{"compound": "1T-tin(IV) selenide", "system": "Se vacancy, under the most favorable growth conditions for the defect", "method": "r2SCAN+rVV10 with HSE06 band edges", "remark": "further charges may be stable", "defect formation energy at the valence band maximum (q = +2) [eV]": -0.38, "defect formation energy at the valence band maximum (q = +1) [eV]": 0.44, "defect formation energy at the valence band maximum (q = 0) [eV]": 1.28}
{"compound": "rhombohedral InS (indium monosulfide)", "space_group": "R3m, rhombohedral", "system": "small hole polaron", "method": "r2SCAN+rVV10", "remark": "no self-trapped carrier was found", "stabilisation energy of the self-trapped state [eV]": 0.00}
{"compound": "NaBa2ReO6", "space_group": "Fm-3m", "system": "(110) surface, ending in 2 O over NaBa2ReO2", "method": "r2SCAN", "position of filled surface states above the valence band edge [eV]": 0.33, "half the trace of the surface stress tensor (tensile positive) [N/m]": 0.1}
{"compound": "L12 Pt3In(1 1 0) surface", "space_group": "Pm-3m, cubic", "system": "terminated by half a plane of PtIn, with 2 Pt beneath", "method": "r2SCAN", "vacuum work function [eV]": 4.79}
{"compound": "Ba3AlO", "space_group": "Pm-3m", "system": "(100) surface, ending in BaAl over Ba2O and, on the other side, ending in Ba2O over BaAl", "method": "r2SCAN+rVV10", "average surface energy of the two slab faces [J/m2]": 0.56, "directionally averaged mean tensile surface stress f [N/m]": 0.7}
{"compound": "triclinic AgZn3InS5 (silver zinc indium sulfide)", "space_group": "P1, triclinic", "system": "antisite Zn on the Ag sublattice, under growth conditions most conducive to the defect, on the 1a site at (0.5, 0.52, 0.6)", "method": "r2SCAN with HSE06 band edges", "defect formation energy at the valence band maximum (q = +1) [eV]": -1.08, "defect formation energy at the valence band maximum (q = 0) [eV]": 1.29, "defect formation energy at the valence band maximum (q = -1) [eV]": 3.91}
{"compound": "zircon-type hafnium orthosilicate", "system": "Cl_{i} diffusion, q=-1", "method": "r2SCAN", "remark": "In r2SCAN a form with the displaced host atom further from the guest, or the host further rearranged, lies up to 0.6 eV below the lowest compact form; this method missed its lab check", "energy barrier to migration along [0 0 1] [eV]": 0.08}
{"compound": "monoclinic IrBrCl2", "space_group": "C2/m, monoclinic", "method": "r2SCAN+rVV10", "Ir–Cl nearest-neighbor distance [angstrom]": 2.35, "Ir–Br nearest-neighbor distance [angstrom]": 2.48}
{"compound": "Zr3In", "space_group": "Pm-3m", "system": "(110) surface, ending in half a plane of ZrIn over 2 Zr", "method": "r2SCAN", "vacuum work function [eV]": 3.92}
{"compound": "tetragonal MnAlSi (manganese aluminum silicide)", "space_group": "I4mm, tetragonal", "system": "(1 0 1) face, terminated by half a plane of Si, with Al beneath, from the bulk band edges", "method": "r2SCAN", "electron affinity (EA) [eV]": 3.34}
{"compound": "orthorhombic CaPdP2O7(0 0 1) surface", "space_group": "Imma, orthorhombic", "system": "terminated by half a plane of Pd, with 2 O beneath, from the bulk band edges", "method": "r2SCAN", "E_vac − E_VBM [eV]": 6.19}
{"compound": "rhombohedral HfNi3 intermetallic", "space_group": "R-3m, rhombohedral", "system": "(0001) face, Hf-terminated, with 3 Ni beneath", "method": "r2SCAN", "half the trace of the surface stress tensor (tensile positive) [N/m]": 2.6}
{"compound": "monoclinic Sr2ZnBiP (strontium zinc bismuth phosphide)", "space_group": "P21/m, monoclinic", "system": "Fe on the Zn site", "method": "r2SCAN+rVV10 with HSE06 band edges", "ZPL position for hole capture by a center of charge -1 [eV]": 0.65, "Franck–Condon relaxation energy on hole trapping by the -1 charge state [eV]": 0.19, "average vibrational quantum for hole capture by a center of charge -1 [meV]": 20, "lower limit of the Huang-Rhys parameter for hole capture at q = -1": 9.4, "classical barrier height Eb for nonradiative h⁺ capture at q = -1 [eV]": 0.30, "peak photon energy emitted if hole capture by the -1 charge state is radiative [eV]": 0.47}
{"compound": "rhombohedral CsSmS2 (cesium samarium sulfide)", "space_group": "R-3m, rhombohedral", "system": "(10-11) face, terminated by half a plane of Cs, with S beneath, from the bulk band edges", "method": "HSE06", "remark": "4f levels left out", "electron affinity (EA) [eV]": 1.68}
{"compound": "hexagonal La3CuGeSe7", "space_group": "P63, hexagonal", "system": "antisite Ge on the La sublattice, under the most favorable growth conditions for the defect", "method": "r2SCAN+rVV10 with HSE06 band edges", "remark": "further charges may be stable", "formation energy for EF in the middle of the band gap [eV]": 0.73}
{"compound": "hexagonal Na6MnO4 (sodium manganese oxide)", "space_group": "P63mc, hexagonal", "system": "(10-10) face, Na-terminated, with 2 Na beneath, from the bulk band edges", "method": "HSE06", "E_vac − E_VBM [eV]": 2.18}
{"compound": "monoclinic VOF3 (vanadium(V) oxyfluoride)", "space_group": "P21/c, monoclinic", "system": "F interstitial, atomic chemical potentials pinned by the products of host decomposition", "method": "r2SCAN+rVV10 with HSE06 band edges", "defect formation energy at the valence band maximum (q = +2) [eV]": 1.16, "defect formation energy at the valence band maximum (q = +1) [eV]": 0.58, "defect formation energy at the valence band maximum (q = 0) [eV]": 2.97, "defect formation energy at the valence band maximum (q = -1) [eV]": 6.07}
{"compound": "monoclinic LaCF(1 0 0) surface", "space_group": "C2/m, monoclinic", "system": "terminated by half a plane of La, with F beneath", "method": "r2SCAN", "vacuum work function [eV]": 1.67}
{"compound": "hexagonal LiGaGe (lithium gallium germanide)", "space_group": "P63mc, hexagonal", "system": "(0001) face, Ga-terminated, with Ge beneath", "method": "r2SCAN", "vacuum work function [eV]": 3.47}
{"compound": "tetragonal DyPS4", "space_group": "I41/acd, tetragonal", "system": "Ni on the Dy site, under growth conditions most conducive to the defect, on the 8a site at (0, 0.25, 0.38)", "method": "r2SCAN with HSE06 band edges", "formation energy for EF in the middle of the band gap [eV]": 1.18}
{"compound": "bixbyite yttria", "system": "N on the O site complexed with N on the O site", "method": "PBE0", "complex binding energy for N_{O}^• + N_{O}^•• ⇌ (N_{O}-N_{O})^••• (positive = bound) [eV]": 4.21, "complex binding energy for N_{O}^× + N_{O}^•• ⇌ (N_{O}-N_{O})^•• (positive = bound) [eV]": 4.05, "complex binding energy for N_{O}^× + N_{O}^• ⇌ (N_{O}-N_{O})^• (positive = bound) [eV]": 3.07, "complex binding energy for N_{O}′ + N_{O}′ ⇌ (N_{O}-N_{O})′′ (positive = bound) [eV]": -0.29}
{"compound": "monoclinic HfZrO4 (HZO)", "space_group": "Pc, monoclinic", "system": "La on the Zr site complexed with Ti on the Hf site, long-range-ordered alloy", "method": "HSE06", "complex binding energy for EF at midgap (positive = bound) [eV]": 0.24, "complex binding energy for EF at the CBM (positive = bound) [eV]": -0.17, "complex binding energy for neutral defects (positive = bound) [eV]": 0.37}
{"compound": "anhydrite (calcium sulphate)", "system": "Na on the Ca site", "method": "r2SCAN with HSE06 band edges", "remark": "further charges may be stable", "no. of unpaired e⁻ (charge 0)": 1, "no. of unpaired e⁻ (charge -1)": 0.00}
{"compound": "orthorhombic SrLaCuSe3 (strontium lanthanum copper selenide)", "space_group": "Cmcm, orthorhombic", "system": "(0 0 1) face, terminated by half a plane of SrCuSe, with Se beneath, from the bulk band edges", "method": "HSE06", "electron affinity (EA) [eV]": 3.60}
{"compound": "Ba2MgMoO6", "space_group": "Fm-3m", "system": "Li on Mg's site", "method": "r2SCAN with HSE06 band edges", "no. of unpaired e⁻ (charge +2)": 1, "no. of unpaired e⁻ (charge +1)": 0.00, "no. of unpaired e⁻ (charge -1)": 0.00}
{"compound": "Ca2Hf7O16", "space_group": "R-3", "system": "interstitial H, in the growth that favours it most", "method": "r2SCAN with HSE06 band edges", "remark": "further charges may be stable", "formation energy for EF in the middle of the band gap [eV]": 1.23}
{"compound": "BiPO4", "space_group": "P21/m", "system": "(101) surface, ending in O over O and BiP, from the bulk band edges", "method": "HSE06", "E_vac − E_VBM [eV]": 8.24}
{"compound": "tetragonal YbNi2B2C (ytterbium nickel borocarbide)", "space_group": "I4/mmm, tetragonal", "system": "(0 0 1) face, YbC-terminated, with B beneath", "method": "r2SCAN", "vacuum work function [eV]": 3.15}
{"compound": "orthorhombic Ta3Mo5 intermetallic", "space_group": "Immm, orthorhombic", "system": "(0 0 1) face, TaMo-terminated, with Mo beneath", "method": "r2SCAN", "vacuum work function [eV]": 4.67}
{"compound": "Sr2GaAlSe5", "space_group": "Cmc21", "system": "Si on Ga's site", "method": "DD-RSH-CAM", "(+/-) charge transition level above the VBM [eV]": 2.47, "(+/-) charge transition level below the CBM [eV]": 0.18}
{"compound": "monoclinic LaVOSe2(1 0 0) surface", "space_group": "C2/m, monoclinic", "system": "terminated by half a plane of Se, with O beneath", "method": "r2SCAN", "vacuum work function [eV]": 4.68}
{"compound": "spinel zinc gallate", "space_group": "Fd-3m, cubic", "system": "N on the O site", "method": "r2SCAN with HSE06 band edges", "no. of unpaired e⁻ (charge +3)": 0.00, "no. of unpaired e⁻ (charge +2)": 1, "no. of unpaired e⁻ (charge +1)": 2, "no. of unpaired e⁻ (charge 0)": 1, "no. of unpaired e⁻ (charge -1)": 0.00}